{"compound": "NaAgS", "space_group": "P4/nmm", "method": "TASK", "CBM effective mass [m0]": 0.30}
{"compound": "monoclinic Cu4Zn2SiGeS8", "space_group": "Pm", "method": "r²SCAN", "CBM effective mass [m0]": 0.26}